Within r2SCAN meta-GGA, an N-decorated O vacancy near the SiO₂/Si(001) interface in model 3 (0.4 Å into the amorphous SiO2 from interface 1) (remark: one site in one model; the defect moves or rebonds away from this site; not checked against measurements) is found to have an energy of the passivation reaction with respect to free N₂ molecules, for a Fermi level at the center of the Si bandgap (negative values exothermic) of -1.78 eV and a passivation energy with NH₃, releasing 3/2 H₂ (negative if exothermic, Fermi level at Si midgap) of -0.79 eV.
Within HSE06 hybrid DFT, an O vacancy with added N near the interface of Al2O3 on Ge(001) (0.4 Å into the amorphous Al2O3 from interface 1, the upper (001) face of Ge against Al2O3) (remark: one site in one model; not checked against measurements) is found to have an energy of the passivation reaction with respect to free N₂ molecules, for a Fermi level at the center of the Ge bandgap (negative values exothermic) of -0.14 eV and a passivation energy with NH₃, releasing 3/2 H₂ (negative if exothermic, Fermi level at Ge midgap) of 0.97 eV.
Within HSE06 hybrid DFT, an O vacancy with added N near the interface of orthorhombic HfO2(100) on amorphous SiO2 (0.7 Å into the orthorhombic HfO2 from interface 1) (remark: one site in one model; a lower state of another sort isn't counted; not checked against measurements) is found to have a passivation energy referenced to molecular N₂, negative when exothermic, with EF at mid-gap of orthorhombic HfO₂ of 2.05 eV and a passivation reaction energy (negative if exothermic) from NH3, releasing 3/2 H2 (Fermi level at mid-gap of orthorhombic HfO2) of 3.16 eV.